Calculated properties

| Formula | Space group | Case | Theory | Remark | Theoretical band gap [eV] |
|---|---|---|---|---|---|
| monoclinic ReMoVSe₅Te | Cm | +5.4% shear deformation between [010] and [100] | HSE06+D3 | doubtful: the k-points may have missed a band edge, or a crossing of bands | 1.22 |
| orthorhombic Li₈SnSiO₈ | Amm2 | - | GW (G0W0@r²SCAN) | - | 6.42 |
| trigonal IrAgCu₂Al₄ | P3m1 | - | HSEsol | - | 0.00 |
| beta-sodium azide | - | - | HSEsol | - | 5.26 |